| Compound | Case | Functional | Remark | Result |
|---|---|---|---|---|
| am-SiO2 with a surface concentration of 4.1 Si-CH3 moieties per nm² | surface Si atom (bonded to 2 O and C, and to O of the adsorbate; 0.4 Å below the adsorbate-free surface's top heavy atom) beside reacted Hf(OiPr)4 (split into C9H21HfO3 (on O) and C3H7O (on Si)), adsorbed at an areal density of 0.34/nm² | r2SCAN on r2SCAN+rVV10 geometries | one small patch, and a learned potential made the glass; other products may be lower | Bader atomic charge q(Si) in the electronic ground state 3.10 e; final-state Bader charge of Si, including the core-hole charge 2.98 e |
| 4H-silicon carbide | Si-site As paired with Si-site Ge, 4H, +1 charge state, two Si sites coordinated by 4 C (1.88–1.89 Å) and by 4 C (1.89–1.90 Å) respectively | r2SCAN | - | Si Bader charge (one atom, 3.9 Å from the defect center) 2.78 e; Si Bader charge averaged over 2 atoms located 4.1 Å from the center of the defect 2.77 e; Si Bader charge averaged over 2 atoms located 4.5 Å from the center of the defect 2.79 e |
| amorphous HfO2 with a surface fluorine density of 6.7 nm⁻² | Si atom (bonded to N and 3 C; one of 2 alike) of intact adsorbed SiMe3(NHSiMe3), adsorbed at an areal density of 0.84/nm² | r2SCAN on r2SCAN+rVV10 geometries | one small patch, and a learned potential made the glass; the surface is metastable, as it has a lower form | Bader atomic charge q(Si) in the electronic ground state 2.85 e; final-state Bader charge of Si, including the core-hole charge 1.98 e; change in adsorbate Bader electron population from the ground state to the core-hole state (overestimates electron transfer) 0.08; peak-to-peak variation of the initial-state silicon 2p3/2 shift among like atoms 0.27 eV |
| (111)-oriented CoSi2 with a bare surface ending in the atomic planes Si, Co, Si | surface Si atom (bonded to 2 Co, and to O and Cl of the adsorbate; 0.7 Å above the adsorbate-free surface's top heavy atom) beside reacted MoOCl4 (split into Cl2MoO (on Co and Si), Cl (on Si) and Cl (on Co and Si)), adsorbed at an areal density of 0.91/nm² | r2SCAN on r2SCAN+rVV10 geometries | other products may be lower | Bader atomic charge q(Si) in the electronic ground state 1.68 e; final-state Bader charge of Si, including the core-hole charge 1.05 e |
| clean C54-TiSi2(001) | surface Si atom (bonded to 2 Si and 4 Ti, and to C of the adsorbate; 0.1 Å above the adsorbate-free surface's top heavy atom; one of 2 alike) beside intact adsorbed C2H2, adsorbed at an areal density of 0.64/nm² | r2SCAN on r2SCAN+rVV10 geometries | the thin slab distorts; the surface is metastable, as it has a lower form | Bader atomic charge q(Si) in the electronic ground state 0.25 e; final-state Bader charge of Si, including the core-hole charge -0.37 e |
| Si(100)-(2×1), with one Cl on each dimer atom | surface Si atom (bonded to 3 Si, and to F of the adsorbate; 2.0 Å below the adsorbate-free surface's top heavy atom) beside reacted TaF5 (turned into ClF5Ta (with Cl from the slab, on Si)), coverage 0.85 per nm² | r2SCAN on r2SCAN+rVV10 geometries | other products may be lower | Bader atomic charge q(Si) in the electronic ground state 0.59 e; final-state Bader charge of Si, including the core-hole charge -0.29 e |